Calculated properties

| compound | space group | theory | energy separation ΔE to the next valence band [eV] |
|---|---|---|---|
| ceria (CeO2) | Fm-3m | r²SCAN | 0.72 |
| CeLiF5 | I4_1/a | r²SCAN | 0.00 |
| BiMg2CaAs | P3m1 | r2SCAN+rVV10 | 0.00 |
| ZnMg31O32 | Pm-3m | r²SCAN | 0.00 |
| WMg2SrN4 | Pmn2_1 | r²SCAN | 0.00 |
| Au2SrBr8 | I422 | r2SCAN+rVV10 | 0.00 |
| CeK2Se3 | C2/m | r2SCAN+rVV10 | 0.00 |
| WTi2MgPb4O12 | I4/mmm | r²SCAN | 0.17 |